DFT results

| compound | system | method | remark | core-level Ni 2p3/2 binding energy (from the Fermi level, calibrated to one measured line) [eV] |
|---|---|---|---|---|
| Ni(111) (clean surface) | surface Ni atom (bonded to H and 9 Ni, and to C of the adsorbate; level with the adsorbate-free surface's top heavy atom; one of 2 alike) beside the adsorbed product of the step ZnEt2 → ZnEt* + Et*, θ = 1.20 nm⁻² | PBEsol ΔSCF on r2SCAN+rVV10 geometries | its lab check passed, but had no case like this; its calibration, in a metal, may not carry over; the product may have lower forms; about the mean of a spin-split line | 851.94 |
| bare NiSi(010), in the setting Pnma, whose b is the shortest axis | surface Ni atom (bonded to 4 Si, and to N of the adsorbate; 0.4 Å above the adsorbate-free surface's top heavy atom) beside intact adsorbed Hf(NEtMe)4, coverage 0.44 per nm² | PBEsol ΔSCF on r2SCAN+rVV10 geometries | its lab check passed, but had no case like this; the thin slab distorts; the surface is metastable, as it has a lower form; its calibration, in a metal, may not carry over | 853.06 |